Calculated properties

crystal	symmetry	observed	method	E_form [eV/atom]
Sc8P3Te4S	R-3m	-	DFT-r2SCAN	-1.6
K2BaHgSb2	Pmc21	-	r²SCAN+rVV10	-0.8
Ra2CaPtO6	Fm-3m	-	DFT-r2SCAN	-2.1
rubidium hexachloroplumbate(IV)	Fm-3m	formation enthalpy = -1293 kJ/mol (single crystal, 298 K)	r²SCAN+rVV10	-1.6
C14 Laves phase NbCo2	-	NbCo2 (Fd-3m): formation enthalpy = -13.7 kcal/mol (298 K)	DFT-r2SCAN	-0.1
BaRh2BiSb	P21/m	-	DFT-r2SCAN	-0.7
Rb8ZrMo6O24	C2/m	-	DFT-r2SCAN	-2.4
TlRa2Cu2CmO7	Pmm2	-	DFT-r2SCAN	-1.9